According to HSE, Li2AgF6 [P42/mnm] has a calculated smallest valence-to-conduction band separation at the same k-point of 2.35 eV, a density of 3.78 g cm⁻³ and a decomposition energy ΔEd (compound minus competing phases) of 50 meV per atom. At the r²SCAN level, the (201) surface of Y5Au2 [C2/c] shows a WF of 3.2 eV. At the r2SCAN+U level, O6Si2W [C2/c] (remark: the magnetic order is undecided) shows a magnetization M of 0.2 μ_B/atom. According to r²SCAN, a (100)-oriented surface of O8Si2V3 [P21/c] has an ionization potential of 4.9 eV. At the r²SCAN level, a (001)-oriented surface of BeN4Si2Zn [Pc] shows a surface energy σ of 2.3 J/m^2. At the HSE level, KO9P3Sr [P-1] shows a calculated band gap Eg of 7.5 eV. At the r2SCAN+rVV10 level, GaIn2S [R-3m] shows an average volume per atom of 22 Å3/atom. At the r2SCAN+rVV10 level, Cd2SeTe3Zn2 [C2] shows a density of 5.73 g cm⁻³, a decomposition energy ΔEd (compound minus competing phases) of 23 meV per atom and an atomisation energy per atom of 2.61 eV atom⁻¹. According to the RPA on formation and cohesion (on r2SCAN's orbitals), BaMg2P2 [P-3m1] has a RPA atomization energy per atom of 3.39 eV atom⁻¹ and a RPA formation energy of -1.15 eV atom⁻¹. At the r²SCAN level, a (01-12)-oriented surface of AlH6K2Li [R-3m] shows an ionization potential of 3.5 eV. At the r²SCAN level, Ga2Mn3O8 [C2/m] shows a bulk modulus K of 123 GPa. According to AFQMC on the volume (with the RPA's size correction), antiperovskite Mg3NSb has a V0 (AFQMC) of 16.38 Å3/atom, a ΔV/V (AFQMC − DFT) of 0.6 % and a B0 (AFQMC) of 88 GPa. According to r²SCAN, AlFe2Nd [Pmma] has an average volume per atom of 18 Å3/atom. At the r²SCAN level, Mn2CoPb [Imm2] shows a ΔHf of 0.2 eV atom⁻¹. At the r²SCAN level, the (100) surface of MgMo3S4 [P1] (remark: may be polar) shows a surface energy σ of 0.7 J/m^2. According to r²SCAN, AlNiZr [P-62m] has an average volume per atom of 16 Å3/atom. At the r²SCAN level, the (114) surface of MnPd3Zn12 [P4/mmm] shows a WF of 4.6 eV. At the r²SCAN level, Hf2TaGe2 [P4/mbm] shows an average volume per atom of 18 Å3/atom. At the r²SCAN level, Mg5Pd [P-62m] shows a magnetization M of 0.0 μ_B/atom. According to r2SCAN+U, Ca2O3V [P-3m1] has a bulk modulus K of 137 GPa. At the r²SCAN level, Hf3N4Y [Cmmm] shows an average volume per atom of 12 Å3/atom. According to r²SCAN, CNTi2 [P4/mmm] has a bulk modulus K of 282 GPa. According to r2SCAN+rVV10, Hf3N4 [Pnma] has a density of 12.32 g cm⁻³ and an atomisation energy per atom of 7.49 eV atom⁻¹. Experiment gives Hf3N4 (cubic (c-Hf3N4), I-43d) a density of 13.06 g/cm³. According to HSE, wollastonite (CaSiO3) [P-1] has a calculated band gap Eg of 6.7 eV.